First-principles data

[CCSD(T)//ωB97X-D3(BJ)] gaseous TeCl(SH), name: chloro(sulfanyl)tellurium (remark: not checked against measurements): vertical ionization energy = 8.79 eV, adiabatic ionization energy = 8.60 eV, vertical electron affinity = 0.53 eV, adiabatic electron affinity = 1.97 eV, anion vertical detachment energy = 3.46 eV
[PBE0-D3(BJ)//ωB97X-D3(BJ)] gaseous La(iPrCp), name: (isopropylcyclopentadienyl)lanthanum (remark: not checked against measurements; a ground state's spin is unsure; not a one-electron transition, so may not be a spectrum's first strong band): vertical ionization energy = 4.76 eV
[ωB97M-V//ωB97X-D3(BJ)] gaseous ZrCl2(OMe)2, name: dichlorodimethoxozirconium (remark: not checked against measurements): vertical ionization energy = 10.78 eV, adiabatic ionization energy = 9.99 eV, adiabatic electron affinity = 0.48 eV, anion vertical detachment energy = 1.72 eV
[B2GP-PLYP-D3(BJ)//ωB97X-D3(BJ)] gaseous Nb(NtBu)(OH), name: (tert-butylimido)(hydroxo)niobium (remark: not checked against measurements; a ground state's spin is unsure): vertical ionization energy = 6.45 eV, adiabatic ionization energy = 6.13 eV, adiabatic electron affinity = 0.75 eV, anion vertical detachment energy = 1.00 eV
[ωB97M-V//ωB97X-D3(BJ)] gaseous InCl2(OSiMe3), name: dichloro(trimethylsiloxo)indium (remark: not checked against measurements): vertical ionization energy = 10.18 eV, adiabatic ionization energy = 9.12 eV, vertical electron affinity = 0.82 eV, adiabatic electron affinity = 2.27 eV, anion vertical detachment energy = 3.50 eV
[r2SCAN-D4//ωB97X-D3(BJ)] gaseous CHF2CHF, name: 1,2,2-trifluoroethyl radical (remark: not checked against measurements): vertical ionization energy = 9.98 eV, vertical electron affinity = 0.18 eV, adiabatic electron affinity (the anion is in loosely held pieces) = 1.65 eV, anion vertical detachment energy (the anion is in loosely held pieces) = 4.07 eV
[B2GP-PLYP-D3(BJ)//ωB97X-D3(BJ)] gaseous SiPh(OMe)2, name: dimethoxo(phenyl)silicon (remark: not checked against measurements): vertical ionization energy = 7.03 eV, adiabatic ionization energy = 5.59 eV, vertical electron affinity = 0.64 eV, adiabatic electron affinity = 1.38 eV, anion vertical detachment energy = 2.12 eV
[PBE0-D3(BJ)//ωB97X-D3(BJ)] gaseous AuBr, name: gold monobromide (remark: not checked against measurements; includes a large, rough spin-orbit shift): vertical ionization energy = 9.73 eV, adiabatic ionization energy = 9.74 eV
[ωB97M-V//ωB97X-D3(BJ)] gaseous BCl2I, name: dichloroiodoborane: vertical ionization energy = 9.93 eV, adiabatic ionization energy = 9.70 eV
[ωB97M-V//ωB97X-D3(BJ)] gaseous AsH2I, name: iodoarsine: vertical ionization energy = 9.26 eV
[PBE0-D3(BJ)//ωB97X-D3(BJ)] gaseous FeF2(CO)4, name: tetracarbonyldifluoroiron (remark: not checked against measurements; a ground state's spin is unsure): vertical ionization energy = 9.34 eV, adiabatic ionization energy = 8.41 eV, vertical electron affinity = 1.11 eV, adiabatic electron affinity (the anion is rearranged) = 2.57 eV
[CCSD(T)//ωB97X-D3(BJ)] gaseous Bi(SH)2, name: bis(sulfanyl)bismuth (remark: not checked against measurements): vertical ionization energy = 7.57 eV, adiabatic ionization energy = 7.28 eV, vertical electron affinity = 1.66 eV, adiabatic electron affinity = 2.02 eV, anion vertical detachment energy = 2.11 eV
[ωB97M-V//ωB97X-D3(BJ)] gaseous Au(PMe3), name: (trimethylphosphine)gold (remark: not checked against measurements): vertical ionization energy = 5.67 eV, adiabatic ionization energy = 5.53 eV, adiabatic electron affinity (the anion is in loosely held pieces) = 1.07 eV
[CCSD(T)//ωB97X-D3(BJ)] gaseous TiCl3(OMe), name: trichloro(methoxo)titanium (remark: not checked against measurements): vertical ionization energy = 11.26 eV, adiabatic ionization energy = 10.79 eV, vertical electron affinity = 1.37 eV
[ωB97M-V//ωB97X-D3(BJ)] gaseous ZrOI2, name: diiodooxozirconium (remark: not checked against measurements): vertical ionization energy = 9.90 eV, adiabatic ionization energy = 9.22 eV, adiabatic electron affinity = 2.30 eV
[CCSD(T)//ωB97X-D3(BJ)] gaseous LuOCl, name: chlorooxolutetium (remark: not checked against measurements): vertical ionization energy = 9.30 eV, adiabatic ionization energy = 8.78 eV, vertical electron affinity = 1.55 eV, adiabatic electron affinity = 1.72 eV, anion vertical detachment energy = 1.71 eV
[ωB97M-V//ωB97X-D3(BJ)] gaseous Ga(NH2)2, name: diamidogallium (remark: not checked against measurements): vertical ionization energy = 7.90 eV, adiabatic ionization energy = 6.58 eV, vertical electron affinity = 1.01 eV, adiabatic electron affinity = 1.47 eV, anion vertical detachment energy = 1.81 eV
[r2SCAN-D4//ωB97X-D3(BJ)] gaseous OsO4, name: osmium tetroxide: vertical ionization energy = 12.55 eV
[B2GP-PLYP-D3(BJ)//ωB97X-D3(BJ)] gaseous Ta(O)Me, name: methyloxotantalum (remark: not checked against measurements): vertical ionization energy = 7.26 eV, adiabatic ionization energy = 7.18 eV, adiabatic electron affinity = 1.22 eV
[B2GP-PLYP-D3(BJ)//ωB97X-D3(BJ)] gaseous SnMe2I2, name: diiododimethyltin (remark: not checked against measurements): vertical ionization energy = 9.01 eV, adiabatic ionization energy (the cation is rearranged) = 8.59 eV, adiabatic electron affinity = 1.49 eV
[r2SCAN-D4//ωB97X-D3(BJ)] gaseous In(AsH3), name: (arsine)indium (remark: not checked against measurements): vertical ionization energy = 5.45 eV, adiabatic ionization energy = 5.38 eV, vertical electron affinity = 0.46 eV, adiabatic electron affinity = 0.60 eV, anion vertical detachment energy = 0.59 eV
[PBE0-D3(BJ)//ωB97X-D3(BJ)] gaseous CCl2I, name: dichloroiodomethyl radical (remark: not checked against measurements): vertical ionization energy = 8.13 eV, vertical electron affinity = 0.88 eV, adiabatic electron affinity = 2.01 eV, anion vertical detachment energy = 3.02 eV
[B2GP-PLYP-D3(BJ)//ωB97X-D3(BJ)] gaseous YO(OH), name: hydroxooxoyttrium (remark: not checked against measurements): vertical ionization energy = 8.80 eV, adiabatic ionization energy = 8.19 eV, vertical electron affinity = 0.94 eV, adiabatic electron affinity = 1.04 eV, anion vertical detachment energy = 1.06 eV
[PBE0-D3(BJ)//ωB97X-D3(BJ)] gaseous TaF5(thf), name: pentafluoro(tetrahydrofuran)tantalum (remark: not checked against measurements): vertical ionization energy = 11.15 eV, adiabatic ionization energy (the cation is in loosely held pieces) = 9.94 eV, adiabatic electron affinity = 0.25 eV, anion vertical detachment energy = 1.21 eV